DFT results

| Formula | Symmetry | Method | Result |
|---|---|---|---|
| nickel(II) formate dihydrate | P21/c | r2SCAN+U+rVV10 | mh* along b 20 m_e; hole mass 11° off the c-axis 27 m_e |
| yttrium oxyselenide | P63/mmc | r2SCAN meta-GGA | mh* (ab plane) 0.71 m_e; hole effective mass along c 4.6 m_e |
| C12H16B2Mg | P21/c | r2SCAN+rVV10 | hole mass 2° off the ab-plane normal 4.0 m_e; hole effective mass at 2° from the a axis 7.5 m_e; mh* along b 12 m_e |
| ThPaSbN2 | I4mm | r2SCAN meta-GGA | mh* (ab plane) 0.28 m_e; hole effective mass along c 1.6 m_e |